amorphous TiO2 with 4.1×10¹⁴ OH/cm², reaction O-H* + Ti(NMe2)4 → O-Ti(NMe2)3* + HNMe2 (Ti(NMe2)4 = tetrakis(dimethylamido)titanium) at a full inhibitor layer of butanethiol (bound by BuSH + OH* → C4H9S* + H2O; 2.7 per nm²), 1.46 nm² cell | r2SCAN+rVV10 (remark: not checked against measurements; a surface atom is drawn up, over an unknown barrier; one patch of a glass that a learned potential made) | reaction energy from the separated reactants to the adsorbed products: -1.42 eV
hydroxylated monoclinic ZrO2(-111) with 4.5 bridging OH nm⁻², reaction MoCl5 → MoCl4* + Cl* at a full inhibitor layer of bis(dimethylamino)dimethylsilane (bound by SiMe2(NMe2)2 + H* → SiC4H12N* + C2H7N; 2.3 per nm²), less one molecule per cell,, 1.33 nm² cell | optB88-vdW//r2SCAN+rVV10 (remark: not checked against measurements; in the adsorbed product the ligand only bridges to the surface; other bonds change too) | reaction energy from the separated reactants to the adsorbed products: -3.24 eV
SiCl2F2(ads) → SiClF2(ads) + Cl(ads) on Si-terminated Mo3Si(110) | optB88-vdW//rev-vdW-DF2 (remark: not checked against measurements) | energy change of the surface reaction, each species adsorbed on its own: -0.99 eV
splitting of adsorbed HCN into adsorbed CH and one nitrogen adatom on the silicon-terminated (210) face of TiSi (axis lengths b < c < a) | optB88-vdW//rev-vdW-DF2 (remark: not checked against measurements) | energy change of the surface reaction, each species adsorbed on its own: -0.67 eV
reaction Al(CH3CH(CH2)CH3)(Cp)* → Al(Cp)* + CH3CH(CH2)CH3* on Al-terminated γ-TiAl(110) | r2SCAN+rVV10//rev-vdW-DF2 (remark: this method puts whole depositions too far uphill; the slab's lower magnetic state isn't used) | energy change of the surface reaction, each species adsorbed on its own: -0.07 eV
CH2(ads) → CH(ads) + H(ads) on ε-TaN(10-11) (N termination) | r2SCAN+rVV10//rev-vdW-DF2 (remark: not checked against measurements) | energy change of the surface reaction, each species adsorbed on its own: -0.84 eV
Mo(CH3)Cl2* → Mo(CH3)Cl* + Cl* on Mo(110) | RPBE//rev-vdW-DF2 (remark: this method puts whole depositions too far uphill) | energy change of the surface reaction, each species adsorbed on its own: -1.09 eV
CCHCHO* → CHCHC* + O* on Ir(111) | r2SCAN+rVV10//rev-vdW-DF2 (remark: not checked against measurements) | energy change of the surface reaction, each species adsorbed on its own: 0.21 eV
reaction SiOCH(CH2N(CH3)2)(CH3)* → dmap* + Si* on Ni/Si-terminated NiSi(111) precovered with 7.8 O per nm², 1.16 nm² cell, dmap: 1-dimethylamino-2-propoxide | optB88-vdW//rev-vdW-DF2 (remark: not checked against measurements; the surface itself rearranges; the layer rearranges into a lower form than its reference; the layer has a lower arrangement that the search missed; the search may have missed a lower arrangement of the layer) | energy change of the surface reaction, each species adsorbed on its own: -0.32 eV
bare Cu(111), reaction HfCp2Cl2 → C10H9Cl2Hf* + H* (by C-H scission; HfCp2Cl2 = dichlorobis(cyclopentadienyl)hafnium), 0.88 nm² cell | r2SCAN+rVV10 (remark: not checked against measurements) | reaction energy from the separated reactants to the adsorbed products: -0.90 eV
CH2CHCH2O* → CH2CHCHO* + H* on Rh(111) | rev-vdW-DF2 (remark: not checked against measurements) | energy change of the surface reaction, each species adsorbed on its own: -0.68 eV
TiSi2(131) surface step CH3CH2CH3(ad) → CH3CH2CH2(ad) + H(ad) (Strukturbericht C54, Si/Ti-terminated, cell edges a < b < c) | rev-vdW-DF2 (remark: not checked against measurements) | energy change of the surface reaction, each species adsorbed on its own: 0.22 eV
amorphous HfO2 with 6.7×10¹⁴ OH/cm², reaction O-H* + HfI4 → O-HfI3* + HI at a full inhibitor layer of trimethoxy(propyl)silane (bound by Si(nPr)(OMe)3 + H* → SiC5H13O2* + CH4O; 2.5 per nm²), 1.19 nm² cell | r2SCAN+rVV10 (remark: not checked against measurements; one patch of a glass that a learned potential made) | reaction energy from the separated reactants to the adsorbed products: -0.81 eV
otherwise H-covered Si0.75Ge0.25(001)-2×1, strained to the lattice of Si (−1.0%), reaction Cl* + H* → HCl(g) (recombinative desorption) at the two atoms of one dimer (Si-Cl and Ge-H), 2.36 nm² cell | RPBE//r2SCAN+rVV10 (remark: not checked against measurements; one random arrangement of the alloy) | ΔE_rxn (separated products): 1.99 eV
surface reaction SiF2I2* → SiF2I* + I* on the Si-terminated MnP-type RhSi(011) surface (axes b < a < c) | rev-vdW-DF2 (remark: not checked against measurements) | energy change of the surface reaction, each species adsorbed on its own: -1.55 eV
clean Si(001)-2×1, strained by +1.5% in its plane, reaction Sn (second layer) + Si (top layer) → Sn (top layer) + Si (second layer) (direct exchange between the top two layers; the two bonded atoms swap places directly, with no adatom or vacancy to help), 2.44 nm² cell | HSE06-D3(BJ)//r2SCAN+rVV10 (remark: not checked against measurements; a bare dimer is flat rather than buckled in some state; on this stretched face a flat dimer may be lower) | energy of the products relative to the reactants: -0.35 eV | ΔE_r to the product at the lowest-energy site found: -0.59 eV
surface reaction Al(N(CH3)2)2(ads) + ScI3(ads) → Al(N(CH3)2)2I(ads) + ScI2(ads) on Al/Sc-terminated Al3Sc(111) | rev-vdW-DF2 (remark: this method puts whole depositions too far uphill) | energy change of the surface reaction, each species adsorbed on its own: 0.80 eV
amorphous Ta2O5 with 4.7×10¹⁴ OH/cm², reaction O-H* + Ru(EtCp)2 → O-Ru(EtCp)* + EtCpH (Ru(EtCp)2 = bis(ethylcyclopentadienyl)ruthenium) at a full inhibitor layer of butanethiol (bound by BuSH + OH* → C4H9S* + H2O; 3.1 per nm²), 1.27 nm² cell | r2SCAN+rVV10 (remark: not checked against measurements; one patch of a glass that a learned potential made; the separated products may be too high; the slab has a lower form) | reaction energy to the fully separated products, referenced to the separated reactants: 1.04 eV
reaction cyclo[C(CH2CH3)(Si)CHCHCHCH]* → (EtCp)* + Si* on Si-terminated NiSi2(111) | r2SCAN+rVV10//rev-vdW-DF2 (remark: not checked against measurements) | energy change of the surface reaction, each species adsorbed on its own: -0.18 eV
the reaction MoO(NH2)Cl2* → MoO(NH2)Cl* + Cl* on Mo/N-terminated β-Mo2N(001) | r2SCAN+rVV10//rev-vdW-DF2 (remark: this method puts whole depositions too far uphill) | energy change of the surface reaction, each species adsorbed on its own: 0.22 eV
FSG (SiOF) with 7 at.% F (modeled as Si36F8O68), reaction Si-F + HF → Si-F + HF of one molecule with one Si-F bond, at one 1.59 Å bond picked for a low product, with the attacked Si bonded to 1 F and 3 O, and the leaving F to 1 Si | r2SCAN on r2SCAN+rVV10 geometries (remark: the same calculation in r2SCAN+rVV10 missed its lab check on reaction energies; the glass is a bond-switching model; an exchange, so it measures only a rearrangement of the glass) | overall reaction energy from the separated molecule and glass to the reacted glass and gaseous by-product (negative if exothermic): 0.00 eV
the reaction AlClF2* → AlF2* + Cl* on Al/Ni-terminated NiAl(110) | optB88-vdW//rev-vdW-DF2 (remark: this method puts whole depositions too far uphill) | energy change of the surface reaction, each species adsorbed on its own: 0.52 eV
low-k organosilicate glass (SiCOH) with a 1:3 CH3:Si ratio (Si30C10O55H30 supercell), reaction Si-CH3 + HF → Si-F + CH4 of one molecule with one Si-CH3 bond, lowest found in a search over such bonds | r2SCAN+rVV10 (remark: this method missed its lab check on reaction energies; the glass is a bond-switching model) | overall reaction energy from the separated molecule and glass to the reacted glass and gaseous by-product (negative if exothermic): -1.66 eV
mono-F-terminated Si(100)-(2×1) (one F bonded to each dimer atom), etch step F2(g) → F (on a further Si and a further Si) + F (on a further Si), with the surface's Si-Si parted (the first reaction of F2 near the Si-Si back bond of (*Si)SiF3; once the site has reacted with 2 F2; Ge in place of one of the site's Si neighbours), 1.18 nm² cell | RPBE//r2SCAN+rVV10 (remark: not checked against measurements; a ligand bridges two atoms, which the equation doesn't show) | energy change from the separated reactants to the product: -4.73 eV
the reaction N2* → 2 N* on Ru(0001) precovered with 5.9 NH per nm², 1.02 nm² cell | RPBE//rev-vdW-DF2 (remark: not checked against measurements) | energy change of the surface reaction, each species adsorbed on its own: -0.42 eV
otherwise H-terminated 4H-SiC(0001), reaction SiH3* + H* → SiH2* + H2(g) (elimination from an adsorbed fragment; the group's H leaves with the other site's H, and its Si atom bonds to that site) at two neighbouring top atoms (Si-SiH3 and Si-H), 0.98 nm² cell | r2SCAN+rVV10 (remark: not checked against measurements) | reaction energy ΔE with the products at infinite separation: 1.53 eV | reaction energy (to the adsorbed products, before desorption): 1.50 eV | desorption energy of the gas-phase product: 0.03 eV
amorphous SiO2 with 4.1 Si-CH3 per nm², etch step (*O)3Si(CH3) + H2O(g) → (*O)3Si(OH) + CH4(g) (H2O replacing CH3), at the Si that starts bonded to O at 1.61, O at 1.64, O at 1.66 and C at 1.84 Å, whose 1.84 Å bond breaks, 1.45 nm² cell | HSE06-D3(BJ)//r2SCAN+rVV10 with a CCSD(T) cluster correction (remark: not checked against measurements; may include the release of crowding strain; one patch of a glass that a learned potential made; one site of one small amorphous model) | E_rxn (non-interacting products minus non-interacting reactants): -1.22 eV | energy of reaction from infinitely separated reactants to surface-bound products prior to desorption: -1.35 eV | desorption energy of the gas-phase product: 0.13 eV
reaction Cu(C2H4)* → Cu* + C2H4* on Al-terminated θ-CuAl2(001) | r2SCAN+rVV10//rev-vdW-DF2 (remark: this method puts whole depositions too far uphill; the surface itself rearranges) | energy change of the surface reaction, each species adsorbed on its own: -0.36 eV
bare Si0.5Ge0.5(100) in the p(2×2) buckled-dimer reconstruction, reaction SiH3Me → SiH2Me* + H* (SiH3Me = methylsilane), 1.22 nm² cell | optB88-vdW//r2SCAN+rVV10 (remark: not checked against measurements; one random arrangement of the alloy) | reaction energy from the separated reactants to the adsorbed products: -1.67 eV
Ti(NH)F4* → Ti(HF)NF3* on N/Ti-terminated TiN(100) | RPBE//rev-vdW-DF2 (remark: this method puts whole depositions too far uphill) | energy change of the surface reaction, each species adsorbed on its own: 1.61 eV
hydroxylated (0001) surface of wurtzite-type ZnO, bearing 5.6 bridging OH groups per square nanometre, reaction O-H* + Zr(NMe2)4 → O-Zr(NMe2)3* + HNMe2 (first ligand exchange), 1.08 nm² cell | HSE06-D3(BJ)//r2SCAN+rVV10 (remark: not checked against measurements; other bonds change too; the polar slab has an unscreened field) | reaction energy with both reactants and products at infinite separation: -3.18 eV | E_rxn with the gaseous product still adsorbed, relative to the separated reactants: -3.50 eV | desorption energy of the gaseous product: 0.32 eV
H-free amorphous silicon oxycarbide with 9 at.% C (Si42C10O64 model), reaction Si-O + HF → Si-F + H-O of one molecule with one Si-O bond, at one 1.6 Å bond picked as typical, with the attacked Si bonded to 3 O and 1 C, and the leaving O to 2 Si at an angle of 131° to the bond | rev-vdW-DF2 on r2SCAN+rVV10 geometries (remark: the same calculation in r2SCAN+rVV10 missed its lab check on reaction energies; the glass is a bond-switching model; the attacked bond doesn't fully break) | ΔE_r with respect to the isolated gas molecule and the empty glass host (exothermic if < 0): 0.58 eV